Simulation summary

PW91 gives the (11-20) surface of GaAlNAs (space group P3m1) (3.6 Å film) an ionization energy of 5.4 eV.